Calculated properties

When NiRh₂Pd₂CdZn₄ (space group P4/mmm, No. 123) is calculated with r2SCAN, the formation energy is -0.5 eV/atom. When Ca4TiO5 (space group Cmcm) is calculated with r2SCAN+U, the formation energy is -3.1 eV/atom.